First-principles data

Calculations on Al(C2H5)F2 adsorbed on Al-terminated Al3Ti(110) with rev-vdW-DF2 yield a d(Al_ads–Ti_surf), shortest of 2.85 Å, a shortest Al_ads–Al_surf distance of 2.85 Å, a d(F_ads–Al_surf), shortest of 1.88 Å, an intra-adsorbate Al–C bond length of 1.97 Å, an intra-adsorbate C–C bond length of 1.53 Å and an intra-adsorbate Al–F bond length of 1.87 Å.